Simulation summary

- SiBr2I2/TiSi(210) (Si termination, lattice parameters b < c < a): r²SCAN+rVV10//rev-vdW-DF2 (remark: the same calculation in rev-vdW-DF2 missed its lab check on binding energies; an adsorbate has partly split; some starts fell apart, so it may be short-lived) ΔG_ads (harmonic approximation, 200 °C, 10 Pa) -0.71 eV, ΔG_ads (harmonic approximation, 300 °C, 10 Pa) -0.45 eV, ΔG_ads (harmonic approximation, 400 °C, 10 Pa) -0.18 eV
- SiClF3 on the Si-terminated (021) facet of TiSi2 in the C49 structure (axis convention a < c < b): r²SCAN+rVV10//rev-vdW-DF2 (remark: the same calculation in rev-vdW-DF2 missed its lab check on binding energies) ΔG_ads (harmonic approximation, 200 °C, 10 Pa) 0.89 eV, ΔG_ads (harmonic approximation, 300 °C, 10 Pa) 1.12 eV, ΔG_ads (harmonic approximation, 400 °C, 10 Pa) 1.34 eV
- SiCl2 adsorbate on the Co/Si-terminated CoSi(100) facet: RPBE//rev-vdW-DF2 (remark: the same calculation in rev-vdW-DF2 missed its lab check on binding energies) ΔG_ads (harmonic approximation, 200 °C, 10 Pa) -0.23 eV, ΔG_ads (harmonic approximation, 300 °C, 10 Pa) 0.03 eV, ΔG_ads (harmonic approximation, 400 °C, 10 Pa) 0.29 eV
- surface-bound Al(CH3)2F on aluminum-terminated RuAl(100): rev-vdW-DF2 (remark: this method missed its lab check on binding energies) ΔG_ads (harmonic approximation, 200 °C, 10 Pa) -0.46 eV, ΔG_ads (harmonic approximation, 300 °C, 10 Pa) -0.17 eV, ΔG_ads (harmonic approximation, 400 °C, 10 Pa) 0.12 eV
- surface-bound C2H4 on silicon-terminated NiSi2(111): rev-vdW-DF2 (remark: this method missed its lab check on binding energies) ΔG_ads (harmonic approximation, 200 °C, 10 Pa) 0.12 eV, ΔG_ads (harmonic approximation, 300 °C, 10 Pa) 0.37 eV, ΔG_ads (harmonic approximation, 400 °C, 10 Pa) 0.62 eV
- SiClF3 adsorbed on Si-terminated PtSi(011) (axes b < a < c): rev-vdW-DF2 (remark: this method missed its lab check on binding energies) ΔG_ads (harmonic approximation, 200 °C, 10 Pa) 0.89 eV, ΔG_ads (harmonic approximation, 300 °C, 10 Pa) 1.12 eV, ΔG_ads (harmonic approximation, 400 °C, 10 Pa) 1.34 eV
- Al(CH3)3 adsorbed on Ru(10-15): rev-vdW-DF2 (remark: this method missed its lab check on binding energies; some starts fell apart, so it may be short-lived) ΔG_ads (harmonic approximation, 200 °C, 10 Pa) -1.36 eV, ΔG_ads (harmonic approximation, 300 °C, 10 Pa) -1.09 eV, ΔG_ads (harmonic approximation, 400 °C, 10 Pa) -0.83 eV
- cyclo[CH2CH2CH2CH2CHCH] adsorbed on Al-terminated γ-TiAl(110): r²SCAN+rVV10//rev-vdW-DF2 (remark: the same calculation in rev-vdW-DF2 missed its lab check on binding energies; the slab's lower magnetic state isn't used) ΔG_ads (harmonic approximation, 200 °C, 10 Pa) 0.59 eV, ΔG_ads (harmonic approximation, 300 °C, 10 Pa) 0.83 eV, ΔG_ads (harmonic approximation, 400 °C, 10 Pa) 1.06 eV
- CH3N(CH3)CCH adsorbed on Al/Ni-terminated NiAl(110): optB88-vdW//rev-vdW-DF2 (remark: the same calculation in rev-vdW-DF2 missed its lab check on binding energies) ΔG_ads (harmonic approximation, 200 °C, 10 Pa) -1.02 eV, ΔG_ads (harmonic approximation, 300 °C, 10 Pa) -0.73 eV, ΔG_ads (harmonic approximation, 400 °C, 10 Pa) -0.45 eV
- HCN adsorbate on the Al/Ir-terminated IrAl(110) facet: RPBE//rev-vdW-DF2 (remark: the same calculation in rev-vdW-DF2 missed its lab check on binding energies) ΔG_ads (harmonic approximation, 200 °C, 10 Pa) 0.73 eV, ΔG_ads (harmonic approximation, 300 °C, 10 Pa) 0.98 eV, ΔG_ads (harmonic approximation, 400 °C, 10 Pa) 1.23 eV
- AlH3(N(CH3)3) adsorbed on Al/Sc-terminated Al3Sc(111): optB88-vdW//rev-vdW-DF2 (remark: the same calculation in rev-vdW-DF2 missed its lab check on binding energies; some starts fell apart, so it may be short-lived) ΔG_ads (harmonic approximation, 200 °C, 10 Pa) -0.20 eV, ΔG_ads (harmonic approximation, 300 °C, 10 Pa) 0.06 eV, ΔG_ads (harmonic approximation, 400 °C, 10 Pa) 0.32 eV
- surface-bound CH3 on aluminum-terminated Al3Ti(110): optB88-vdW//rev-vdW-DF2 (remark: the same calculation in rev-vdW-DF2 missed its lab check on binding energies) ΔG_ads (harmonic approximation, 200 °C, 10 Pa) -0.82 eV, ΔG_ads (harmonic approximation, 300 °C, 10 Pa) -0.60 eV, ΔG_ads (harmonic approximation, 400 °C, 10 Pa) -0.39 eV